tetragonal Hf2MnIr2NiAl2 in P-4m2 was studied in HSE (remark: without LO-TO splitting), where its highest Γ-point phonon frequency equals 333 cm-1.

Within r²SCAN, tetragonal SrCaMgAl7 in P-4m2 (at 8 GPa) is found to have an average volume per atom of 20 Å³ per atom.